Task: estimate the r2SCAN meta-GGA result for an O atom (bonded to 1 In, 1 Ga and 1 Zn; 2.93 Å from the defect) at an O vacancy holding two H (charge 0; as two H on metals; the missing O was bonded to 2 Ga and 1 Zn; nearest metals Ga at 1.7 Å, Ga at 1.9 Å, Zn at 2.0 Å, Zn at 3.8 Å and In at 3.9 Å) in InGaZnO4 (amorphous) (remark: not checked against measurements; a learned potential made the glass; with the core hole its sign may differ).
Answer: O 1s binding energy shift without final-state effects, relative to the O average in the defect-free film -0.08 eV and defect-induced initial-state shift in the O 1s binding energy of the same atom 0.10 eV